First-principles data

Within N12, the (100) RhGa3 surface (space group P42/mnm, no. 136) (16.2 Å film) is found to have a density of states within about 0.2 eV of the Fermi level of 0.337 states/eV per atom.

Within GGA-PBEsol, PtZn7Ag (space group Fmm2) is found to have a formation energy of -0.15 eV per atom.